Q: What does MS0 give for Ta substituting for Zn (site 2 of 8) in ZnS (P3m1) (1 in 24) (remark: doubtful: the moment doesn't fit the electron count, so bands are partly filled on this k-mesh)?
A: The net spin moment of the cell is 2.875 μB and the largest spin moment on one atom is 1.556 μB.

Q: What does r2SCAN+SOC give for the neutral molybdenum vacancy (VMo) (site 6 of 6) in TiNbMo14 (Cmmm) (cell size N_atoms = 32)?
A: The density of states within about 0.4 eV of the Fermi level is 0.603 states/eV per atom.

Q: What does PBEsol give for CaYPt2 (Fm-3m)?
A: The volume is 20 Å³ per atom.

Task: estimate the HISS result for the (110) surface plane of Hf4NO (P21/c) (slab thickness = 9.3 Å).
Answer: computed band gap 0.0 eV

Q: What does LDA give for Ti6Ta2Mo (P-3)?
A: The density of states within about 0.4 eV of the Fermi level is 1.200 states/eV per atom.

Task: estimate the PBEsol result for the (110) surface plane of Ba8Pt3Pd2 (C2/m) (slab thickness = 22.9 Å) (remark: doubtful: the differences between the cells may be largely numerical noise or rounding).
Answer: work function 2.3 eV

Q: What does revTPSS give for a neutral Ag vacancy (site 2 of 2) in LiAg3Br4 (I-42m) (32-atom cell, from the pure elements) (remark: doubtful: it includes the strain energy of another functional's geometry)?
A: The formation energy is 0.5 eV.

Q: What does SOGGA give for selenium substituting for tellurium (SeTe) in Zr6RuTe2 (P31m) (1/6 substitution)?
A: The density of states within about 0.4 eV of the Fermi level is 0.807 states/eV per atom.

Q: What does PET-OMAD-S (machine-learned potential) give for the (001) surface plane of ZnInGa (C2/m) (slab thickness = 6.0 Å)?
A: The surface energy is 0.7 J/m².

Task: estimate the r²SCAN result for the neutral indium vacancy (VIn) (next to 1 As, 2 In and 3 Sb) in In3AsSb2 (P1) (cell size N_atoms = 36).
Answer: density of states within about 0.4 eV of the Fermi level 0.364 states/eV per atom

Q: What does HSE06 give for the neutral palladium vacancy (VPd) in Y5Pd2Ag (Fmmm) (cell size N_atoms = 32)?
A: The density of states within about 0.4 eV of the Fermi level is 0.871 states/eV per atom.

Q: What does r²SCAN give for the neutral titanium vacancy (VTi) (site 2 of 2) in Ti3Nb3Ir2 (Pmm2) (cell size N_atoms = 32)?
A: The mean outward shift of the defect site's first shell of neighbours is -0.020 Å and the largest shift of a host atom is 0.322 Å.

Task: estimate the PBEsol+D3 result for stannite Cu2ZnSiTe4 (I-42m).
Answer: computed gap between filled and empty levels 0.190 eV

Q: What does r²SCAN give for the neutral tantalum vacancy (VTa) (site 2 of 3) in Ta3NbC (P-1) (cell size N_atoms = 30)?
A: The density of states within about 0.4 eV of the Fermi level is 0.693 states/eV per atom.

Task: estimate the PBEsol result for the neutral nitrogen vacancy (VN) in Ba2IrAgN (P4/mmm) (cell size N_atoms = 30).
Answer: density of states within about 0.4 eV of the Fermi level 0.456 states/eV per atom

Task: estimate the HSEsol result for the (110) surface plane of Mn2Fe3Pt2Ni3 (P4mm) (slab thickness = 7.3 Å) (remark: not the ground state).
Answer: computed band gap 0.0 eV